Calculated properties

| formula | space group | system | theory | result |
|---|---|---|---|---|
| As1 Bi3 P1 Sc5 | Imm2, #44 | - | r2SCAN meta-GGA | density of states within about 0.4 eV of the Fermi level 0.215 states/eV per atom; energy of mixing from Sc5PBi4 and Sc5PAs4 in the Immm structure 15.53 meV/atom |
| Sc3AsTe3 | P21/m | - | GGA-PBEsol | density of states within about 0.4 eV of the Fermi level 0.256 states/eV per atom; shear modulus (Hill average) 30.28 GPa; Young's modulus (Hill average) 75.47 GPa; Poisson's ratio (Hill average) 0.246; longitudinal speed of sound in a polycrystal 4.040 km/s; transverse speed of sound in a polycrystal 2.345 km/s |
| Co1 Ga1 Rh1 Zn1 | F-43m, #216 | - | GGA-PBEsol | density of states within about 0.4 eV of the Fermi level 0.610 states/eV per atom |
| C1 Cr1 N1 Nb1 | P4/mmm, #123 | O substitutional on N, 1 out of 8 | r²SCAN+rVV10 | density of states within about 0.4 eV of the Fermi level 0.346 states/eV per atom; net spin moment of the cell 0.000 μB; largest spin moment on one atom 2.708 μB |
| Mo6 Ta5 Zr1 | C2/m, #12 | neutral Zr-on-Mo antisite (14-fold site), 24-atom supercell | optB88-vdW | density of states within about 0.4 eV of the Fermi level 0.905 states/eV per atom |
| ordered In0.5Al0.5As | Amm2, #38 | Si substitutional on As (next to 1 As), 1 out of 18 | HSE06 hybrid DFT | density of states within about 0.4 eV of the Fermi level 0.260 states/eV per atom |
| As1 Ge1 Sb1 Sr2 | P-1, #2 | Ga substitutional on Ge, 1 out of 6 | HSE06 hybrid DFT | density of states within about 0.4 eV of the Fermi level 0.140 states/eV per atom |
| Ag1 Mg3 Pt12 | P4/mmm, #123 | neutral Pt vacancy (site 2 of 5), 32-atom supercell | HISS | density of states within about 0.4 eV of the Fermi level 0.560 states/eV per atom |